Simulation summary

According to PBEsol, the N<sub>i</sub><sup>0</sup> defect in AlBN<sub>2</sub> [Pm] (supercell size: 32 atoms) has a net spin moment of the cell of 1 μB and a largest spin moment on one atom of 0.323 μB. According to PBE, the (100) surface of Li<sub>3</sub>AgCl<sub>3</sub>Br [I4mm] (thickness t = 10.3 Å) has an ionization energy of 5.89 eV.